Computed values

With DFT (r2SCAN), we obtain for Zn solute at a Σ27 [1-10](115) symmetric tilt GB in FCC Cu (substituting on the most open Cu site, one solute atom per 1.00 nm²) (remark: this method missed its lab check) a segregation energy ΔE_seg from a bulk Cu substitutional site (negative if bound) of -0.10 eV.